DFT results

formula & system & theory & result \\
\hline
gas-phase oxidative-addition TS for Co(CH$_2$CHCH$_2$)(CO)$_2$ + H$_2$O → CoH(CH$_2$CHCH$_2$)(OH)(CO)$_2$ & singlet path & ωB97X-D3(BJ) & distance between the O and H atoms of the bond being broken 1.56 Å; bond order (Mayer) of the O–H bond undergoing cleavage 0.24; forming Co–O bond length 1.95 Å; Co–O Mayer bond order (forming bond) 0.70; forming Co–H bond length 1.46 Å; Co–H Mayer bond order (forming bond) 0.61 \\
the reactant complex of the gas-phase oxidative addition RhCp(CO) + CH3OH → RhH(CH3O)Cp(CO) & singlet & ωB97X-D3(BJ) & r(O–H) of the scissile bond 0.96 Å; Mayer bond order (MBO) of the O–H bond cleaved during the reaction 0.95; Rh–O distance (bond formed in the reaction) 2.19 Å; Mayer bond order (MBO) of the Rh–O bond created during the reaction 0.26; Rh–H distance (bond formed in the reaction) 2.64 Å; Mayer bond order (MBO) of the Rh–H bond created during the reaction 0.00 \\
gaseous HOI⁺ & doublet, cation of: hypoiodous acid & ωB97X-D3(BJ) & O–H distance 0.978 Å; O–I distance 1.876 Å; θ_H-O-I 112 ° \\
gas-phase oxidative addition Ir(EtCp) + CH3OH → IrH(CH3O)(EtCp) & - & ωB97X-D3(BJ) & product O-H distance for the bond that was broken 2.47 Å; residual O···H Mayer bond order in the product after cleavage of that bond 0.00; length of the newly formed Ir–O bond in the product 1.91 Å; Mayer bond order (MBO) of the newly formed Ir–O bond in the product 0.91; length of the newly formed Ir–H bond in the product 1.61 Å; Mayer bond order (MBO) of the newly formed Ir–H bond in the product 0.95 \\
gas-phase oxidative-addition TS for Pt(CH$_3$)$_2$ + CH$_3$OH → PtH(CH$_3$O)(CH$_3$)$_2$ & singlet path & ωB97X-D3(BJ) & distance between the O and H atoms of the bond being broken 1.59 Å; bond order (Mayer) of the O–H bond undergoing cleavage 0.21; forming Pt–O bond length 2.08 Å; Pt–O Mayer bond order (forming bond) 0.49; forming Pt–H bond length 1.54 Å; Pt–H Mayer bond order (forming bond) 0.78 \\
the transition state of the gas-phase oxidative addition Ir(C2H4)Cp + CH3OH → IrH(C2H4)(CH3O)Cp & singlet path & ωB97X-D3(BJ) & distance between the O and H atoms of the bond being broken 1.34 Å; bond order (Mayer) of the O–H bond undergoing cleavage 0.36; forming Ir–O bond length 2.12 Å; Ir–O Mayer bond order (forming bond) 0.43; forming Ir–H bond length 1.64 Å; Ir–H Mayer bond order (forming bond) 0.57 \\
transition state of the gas-phase oxidative addition Mo(CH2CHCH2)Cp(CO) + H2O → MoH(CH2CHCH2)Cp(OH)(CO) & singlet path & ωB97X-D3(BJ) & distance between the O and H atoms of the bond being broken 1.43 Å; bond order (Mayer) of the O–H bond undergoing cleavage 0.28; forming Mo–O bond length 2.15 Å; Mo–O Mayer bond order (forming bond) 0.64; forming Mo–H bond length 1.74 Å; Mo–H Mayer bond order (forming bond) 0.43 \\
gas-phase oxidative addition Rh(MeCp) + H2O → RhH(MeCp)(OH) & - & ωB97X-D3(BJ) & product O-H distance for the bond that was broken 2.43 Å; residual O···H Mayer bond order in the product after cleavage of that bond 0.03; length of the newly formed Rh–O bond in the product 1.91 Å; Mayer bond order (MBO) of the newly formed Rh–O bond in the product 0.90; length of the newly formed Rh–H bond in the product 1.57 Å; Mayer bond order (MBO) of the newly formed Rh–H bond in the product 0.92 \\
transition state of the gas-phase oxidative addition RhCp + CH3OH → RhH(CH3O)Cp & triplet path & ωB97X-D3(BJ) & distance between the O and H atoms of the bond being broken 1.46 Å; bond order (Mayer) of the O–H bond undergoing cleavage 0.33; forming Rh–O bond length 2.02 Å; Rh–O Mayer bond order (forming bond) 0.53; forming Rh–H bond length 1.58 Å; Rh–H Mayer bond order (forming bond) 0.63 \\
the transition state of the gas-phase oxidative addition Ir(MeCp) + H2O → IrH(MeCp)(OH) & triplet path & ωB97X-D3(BJ) & distance between the O and H atoms of the bond being broken 1.34 Å; bond order (Mayer) of the O–H bond undergoing cleavage 0.38; forming Ir–O bond length 2.07 Å; Ir–O Mayer bond order (forming bond) 0.58; forming Ir–H bond length 1.68 Å; Ir–H Mayer bond order (forming bond) 0.61 \\
gas-phase reaction of Ir(CH$_2$CHCH$_2$)(CO)$_3$ with H$_2$O giving the oxidative-addition product IrH(CH$_2$CHCH$_2$)(OH)(CO)$_3$ & - & ωB97X-D3(BJ) & product O-H distance for the bond that was broken 2.61 Å; residual O···H Mayer bond order in the product after cleavage of that bond 0.00; length of the newly formed Ir–O bond in the product 2.04 Å; Mayer bond order (MBO) of the newly formed Ir–O bond in the product 0.74; length of the newly formed Ir–H bond in the product 1.65 Å; Mayer bond order (MBO) of the newly formed Ir–H bond in the product 0.73 \\
oxidative addition reaction [Rh(acac)] + H$_2$O → [RhH(acac)(OH)] in the gas phase & acac: acetylacetonate & ωB97X-D3(BJ) & r(O-H) for the reacting bond of reactant 2 0.96 Å; O–H Mayer bond order in the second reactant (reacting bond) 1.00; Hirshfeld charge of the oxygen atom in the second reactant -0.33 e \\
gaseous HOF & name: hypofluorous acid & ωB97X-D3(BJ) & O–H distance 0.971 Å; O–F distance 1.411 Å; θ_F-O-H 99 ° \\
gaseous HOCl⁻ & doublet, in loosely held pieces, anion of: hypochlorous acid & ωB97X-D3(BJ) & O–H distance 1.008 Å; O–Cl distance 3.053 Å; θ_Cl-O-H 0 ° \\
the transition state of the gas-phase oxidative addition Mo(CO)5 + H2O → MoH(OH)(CO)5 & singlet path & ωB97X-D3(BJ) & distance between the O and H atoms of the bond being broken 1.62 Å; bond order (Mayer) of the O–H bond undergoing cleavage 0.21; forming Mo–O bond length 2.17 Å; Mo–O Mayer bond order (forming bond) 0.65; forming Mo–H bond length 1.70 Å; Mo–H Mayer bond order (forming bond) 0.53 \\
the transition state of the gas-phase oxidative addition MoCl4 + H2O → MoH(OH)Cl4 & triplet path & ωB97X-D3(BJ) & distance between the O and H atoms of the bond being broken 2.08 Å; bond order (Mayer) of the O–H bond undergoing cleavage 0.04; forming Mo–O bond length 2.12 Å; Mo–O Mayer bond order (forming bond) 0.53; forming Mo–H bond length 1.65 Å; Mo–H Mayer bond order (forming bond) 0.86 \\
reactant complex of the gas-phase oxidative addition Ir(EtCp) + CH3OH → IrH(CH3O)(EtCp) & triplet & ωB97X-D3(BJ) & r(O–H) of the scissile bond 0.96 Å; Mayer bond order (MBO) of the O–H bond cleaved during the reaction 0.95; Ir–O distance (bond formed in the reaction) 2.16 Å; Mayer bond order (MBO) of the Ir–O bond created during the reaction 0.31; Ir–H distance (bond formed in the reaction) 2.63 Å; Mayer bond order (MBO) of the Ir–H bond created during the reaction 0.00 \\
reactant complex of the gas-phase oxidative addition RhCp(CO) + H2O → RhHCp(OH)(CO) & singlet & ωB97X-D3(BJ) & r(O–H) of the scissile bond 0.97 Å; Mayer bond order (MBO) of the O–H bond cleaved during the reaction 0.97; Rh–O distance (bond formed in the reaction) 2.22 Å; Mayer bond order (MBO) of the Rh–O bond created during the reaction 0.29; Rh–H distance (bond formed in the reaction) 2.67 Å; Mayer bond order (MBO) of the Rh–H bond created during the reaction 0.00 \\
reactant complex of the gas-phase oxidative addition Ir(MeCp) + CH3OH → IrH(CH3O)(MeCp) & triplet & ωB97X-D3(BJ) & r(O–H) of the scissile bond 0.96 Å; Mayer bond order (MBO) of the O–H bond cleaved during the reaction 0.95; Ir–O distance (bond formed in the reaction) 2.16 Å; Mayer bond order (MBO) of the Ir–O bond created during the reaction 0.31; Ir–H distance (bond formed in the reaction) 2.63 Å; Mayer bond order (MBO) of the Ir–H bond created during the reaction 0.00 \\
transition state of the gas-phase oxidative addition Ir(acac)(cod) + H2O → IrH(acac)(cod)(OH) & singlet path; acac: acetylacetonate, cod: 1,5-cyclooctadiene & ωB97X-D3(BJ) & distance between the O and H atoms of the bond being broken 1.42 Å; bond order (Mayer) of the O–H bond undergoing cleavage 0.34; forming Ir–O bond length 2.14 Å; Ir–O Mayer bond order (forming bond) 0.58; forming Ir–H bond length 1.62 Å; Ir–H Mayer bond order (forming bond) 0.59 \\
the transition state of the gas-phase oxidative addition Ni(CO)3 + CH3OH → NiH(CH3O)(CO)3 & singlet path & ωB97X-D3(BJ) & distance between the O and H atoms of the bond being broken 1.81 Å; bond order (Mayer) of the O–H bond undergoing cleavage 0.16; forming Ni–O bond length 1.92 Å; Ni–O Mayer bond order (forming bond) 0.64; forming Ni–H bond length 1.42 Å; Ni–H Mayer bond order (forming bond) 0.69 \\
reactant complex of the gas-phase oxidative addition MoCp(CO)(NO) + H2O → MoHCp(OH)(CO)(NO) & singlet & ωB97X-D3(BJ) & r(O–H) of the scissile bond 0.97 Å; Mayer bond order (MBO) of the O–H bond cleaved during the reaction 0.96; Mo–O distance (bond formed in the reaction) 2.27 Å; Mayer bond order (MBO) of the Mo–O bond created during the reaction 0.34; Mo–H distance (bond formed in the reaction) 2.74 Å; Mayer bond order (MBO) of the Mo–H bond created during the reaction 0.00 \\
reactant complex of the gas-phase oxidative addition Mo(CH2CHCH2)Cp(CO) + CH3OH → MoH(CH2CHCH2)(CH3O)Cp(CO) & singlet & ωB97X-D3(BJ) & r(O–H) of the scissile bond 0.96 Å; Mayer bond order (MBO) of the O–H bond cleaved during the reaction 0.93; Mo–O distance (bond formed in the reaction) 2.27 Å; Mayer bond order (MBO) of the Mo–O bond created during the reaction 0.27; Mo–H distance (bond formed in the reaction) 2.68 Å; Mayer bond order (MBO) of the Mo–H bond created during the reaction 0.03 \\
abstraction reaction SiH$_3$CH$_3$ + OH → SiH$_3$CH$_2$ + H$_2$O in the gas phase & - & ωB97X-D3(BJ) & length of the newly formed O–H bond in the second product 0.96 Å; Mayer bond order of the new O-H bond in the second product 1.00; q$_{Hirshfeld}$(O) in product 2 -0.33 e \\
gas-phase oxidative addition MoCp(CO)(NO) + CH3OH → MoH(CH3O)Cp(CO)(NO) & - & ωB97X-D3(BJ) & product O-H distance for the bond that was broken 3.48 Å; residual O···H Mayer bond order in the product after cleavage of that bond 0.00; length of the newly formed Mo–O bond in the product 2.00 Å; Mayer bond order (MBO) of the newly formed Mo–O bond in the product 0.87; length of the newly formed Mo–H bond in the product 1.70 Å; Mayer bond order (MBO) of the newly formed Mo–H bond in the product 0.76 \\